First-principles data

[r2SCAN] Fe2NiB [Pnma], (011) surface: work function = 4.65 eV
[r2SCAN] Ba3In [P63/m], (21-31) surface: work function = 2.39 eV
[r2SCAN] LaCo2B2(001) surface [I4/mmm, #139], spin polarisation off: work function = 1.94 eV
[r2SCAN] ScZr2In(112) surface [I4/mmm, #139]: work function = 3.96 eV